- Ir(CH2CHCH2)* → Ir* + CH2CHCH2* (IrSi(011), b < a < c, Si-terminated, precovered with 15.3 Si nm⁻²), 1.57 nm² cell: rev-vdW-DF2 (remark: this method puts whole depositions too far uphill; the surface itself rearranges; an adsorbed state may be short-lived; the layer is metastable) reaction energy (each species adsorbed separately) 0.37 eV
- SiHBr3(ads) → SiHBr2(ads) + Br(ads) on the W(110) surface: RPBE//rev-vdW-DF2 (remark: not checked against measurements) reaction energy (each species adsorbed separately) -3.05 eV
- reaction Al(EtCp)(CH3)2* → Al(EtCp)(CH3)* + CH3* on Al/Ru-terminated RuAl(110): r2SCAN+rVV10//rev-vdW-DF2 (remark: this method puts whole depositions too far uphill; an adsorbate's ring lies on the surface, and has nearly left its metal; the slab's lower magnetic state isn't used) reaction energy (each species adsorbed separately) -0.13 eV
- EtCp–SiH3 bond breaking, cyclo[C(CH2CH3)(SiH3)CHCHCHCH]* → (EtCp)* + SiH3*, on Ni/Si-terminated NiSi (010) (lattice parameters b < a < c): r2SCAN+rVV10//rev-vdW-DF2 (remark: not checked against measurements; a pose with a barely broken bond is lower) reaction energy (each species adsorbed separately) -0.23 eV
- dissociation of adsorbed C2H2 into 2 adsorbed CH on the Al-terminated Ni2Al3(10-11) surface: optB88-vdW//rev-vdW-DF2 (remark: not checked against measurements) reaction energy (each species adsorbed separately) -1.43 eV
- the reaction Hf(MeCp)2(NH3)* → Hf(MeCp)2* + NH3* on Hf/N-terminated HfN(100): RPBE//rev-vdW-DF2 (remark: this method puts whole depositions too far uphill) reaction energy (each species adsorbed separately) -1.51 eV
- reaction Ni(tmeda)Cl* → Ni(tmeda)* + Cl* on Ni(111), tmeda: tetramethylethylenediamine: optB88-vdW//rev-vdW-DF2 (remark: this method puts whole depositions too far uphill) reaction energy (each species adsorbed separately) -0.12 eV
- bare anatase TiO2(001), etch step Cl2(g) → Cl (on 1 O and 1 Ti) + Cl (on 1 Ti), with the surface's Ti-O parted (Cl2 breaking its Cl-Cl bond), 1.28 nm² cell: RPBE//r2SCAN+rVV10 (remark: not checked against measurements; the surface is metastable, as it has a lower form) reaction energy (from the separated reactants to the product) -0.32 eV
- elementary step SiH4(ads) → SiH3(ads) + H(ads) on CO-precovered (5.7 nm⁻²) δ-Ni2Si(100) with Ni termination, indexed in the b < a < c setting, 1.05 nm² cell: RPBE//rev-vdW-DF2 (remark: not checked against measurements; the layer rearranges into a higher form than its reference, and a lower one may exist; it may split as it lands) reaction energy (each species adsorbed separately) 0.12 eV
- the reaction NH3* → NH2* + H* on Ru(10-15) precovered with 2.4 Me-amd per nm², 1.69 nm² cell, Me-amd: N,N'-dimethylacetamidinate: RPBE//rev-vdW-DF2 (remark: not checked against measurements) reaction energy (each species adsorbed separately) -0.12 eV
- loss of H from SiH4* giving SiH3* + H* on Si-terminated MnP-type RhSi(011), axes b < a < c, pre-dosed with 12.6 Si per nm², 1.58 nm² cell: r2SCAN+rVV10//rev-vdW-DF2 (remark: not checked against measurements; the search may have missed a lower arrangement of the layer) reaction energy (each species adsorbed separately) -0.95 eV
- fluorinated wurtzite ZnO(10-10) with 11.9 F/nm², ligand transfer F* + SiF3Cl → Cl* + SiF4, which hands Cl to a top Zn atom (originally bonded to 4 F and 1 O), 1.34 nm² cell: RPBE//r2SCAN+rVV10 (remark: not checked against measurements; other bonds change too; the product has a lower form; the surface is metastable, as it has a lower form) reaction energy (from the separated reactants to the separated products) 0.31 eV, desorption energy of the gaseous product -0.27 eV
- Ge(110):H (1 H per top Ge), etch step (*Ge)(*GeH)2Ge• + BCl3(g) → (*Ge)(*GeH)2GeCl + BCl2(g) (the dangling bond taking Cl from BCl3), 1.36 nm² cell: RPBE//r2SCAN+rVV10 (remark: not checked against measurements; the product is barely a minimum) reaction energy (from the separated reactants to the adsorbed products, before desorption) 1.67 eV, desorption energy of the gaseous product -0.16 eV
- CH3OH* → CH2OH* + H* step on the (211) facet of Rh precovered with 1.7 hfac per nm², 1.78 nm² cell, hfac: hexafluoroacetylacetonate: rev-vdW-DF2 (remark: not checked against measurements; the layer has a lower arrangement that the search missed; the search may have missed a lower arrangement of the layer) reaction energy (each species adsorbed separately) -0.08 eV
- phosphosilicate glass (P/Si molar ratio 0.125, simulated as Si32P4O74), reaction P=O + H2 → P(H)-OH of one molecule with one P=O bond, at one 1.45 Å bond picked for a low transition state, with the attacked P bonded to 4 O, and the double bond's O to 1 P: PBE0-D3(BJ) on r2SCAN+rVV10 geometries (remark: the same calculation in r2SCAN+rVV10 missed its lab check on reaction energies; the glass is a bond-switching model) reaction energy (from the free gas and the empty glass, negative if favourable) 0.41 eV
- the reaction H2* + I* → HI* + H* on Al-terminated D023-ZrAl3(110): r2SCAN+rVV10//rev-vdW-DF2 (remark: not checked against measurements) reaction energy (each species adsorbed separately) 1.44 eV